Calculated properties

r2SCAN meta-GGA predicts that Ba2AlSn2 [Ibam] has an interband ε2 (0.5 eV) of 17, an interband ε2 (0.75 eV) of 7.0, an interband ε2 (1 eV) of 6.8, an interband ε2 (1.25 eV) of 7.0, an interband ε2 (1.5 eV) of 8.9 and an interband ε2 (2 eV) of 12.
r2SCAN meta-GGA gives HfNbAl4 [F-43m] an interband ε2 (3 eV) of 19 and an interband ε2 (5 eV) of 14.
r2SCAN meta-GGA predicts that B2Ru2Y [I4/mmm] has an interband ε2 (3 eV) of 9.5 and an interband ε2 (5 eV) of 9.1.
r2SCAN meta-GGA predicts that Fe3Si [Pm-3n] has an interband ε2 (3 eV) of 12 and an interband ε2 (5 eV) of 5.4.
r2SCAN meta-GGA gives AgBa2Pd [P21/m] an interband ε2 (3 eV) of 8.7 and an interband ε2 (5 eV) of 2.5.
r2SCAN meta-GGA gives TiVCo2 [P4/mmm] an interband ε2 (0.5 eV) of 48, an interband ε2 (0.75 eV) of 24, an interband ε2 (1 eV) of 20, an interband ε2 (1.25 eV) of 18, an interband ε2 (1.5 eV) of 23 and an interband ε2 (2 eV) of 22.
r2SCAN meta-GGA gives B2Co3Zr [P6/mmm] an interband ε2 (3 eV) of 15 and an interband ε2 (5 eV) of 8.1.
r2SCAN meta-GGA predicts that Cr3V4 [R-3m] has an interband ε2 (0.5 eV) of 99, an interband ε2 (0.75 eV) of 39, an interband ε2 (1 eV) of 43, an interband ε2 (1.25 eV) of 37, an interband ε2 (1.5 eV) of 32 and an interband ε2 (2 eV) of 31.
r²SCAN+rVV10 predicts that La3Y2Se6 [R-3m] has an interband ε2 (3 eV) of 3.3 and an interband ε2 (5 eV) of 7.9.
r2SCAN meta-GGA predicts that Ca2GeNSr [P4/mmm] has an interband ε2 (3 eV) of 5.5 and an interband ε2 (5 eV) of 5.5.
r2SCAN meta-GGA gives BaPt3Si [P4mm] an interband ε2 (0.5 eV) of 13, an interband ε2 (0.75 eV) of 29, an interband ε2 (1 eV) of 38, an interband ε2 (1.25 eV) of 39, an interband ε2 (1.5 eV) of 35 and an interband ε2 (2 eV) of 20.
r2SCAN meta-GGA predicts that ordered Hf0.2Zr0.8N [I4/m] has an interband ε2 (3 eV) of 0.67 and an interband ε2 (5 eV) of 3.5.
r2SCAN meta-GGA predicts that Nb4PtTa5 [P4/mmm] has an interband ε2 (0.5 eV) of 121, an interband ε2 (0.75 eV) of 64, an interband ε2 (1 eV) of 42, an interband ε2 (1.25 eV) of 37, an interband ε2 (1.5 eV) of 23 and an interband ε2 (2 eV) of 18.
r2SCAN meta-GGA gives Al8Au4BaSi [I4/mmm] an interband ε2 (3 eV) of 15 and an interband ε2 (5 eV) of 6.8.
r2SCAN meta-GGA predicts that Au3Mg5Sn [P63/mcm] has an interband ε2 (3 eV) of 6.7 and an interband ε2 (5 eV) of 3.1.
r2SCAN meta-GGA gives MoVW14 [Cmmm] an interband ε2 (0.5 eV) of 16, an interband ε2 (0.75 eV) of 26, an interband ε2 (1 eV) of 23, an interband ε2 (1.25 eV) of 26, an interband ε2 (1.5 eV) of 27 and an interband ε2 (2 eV) of 25.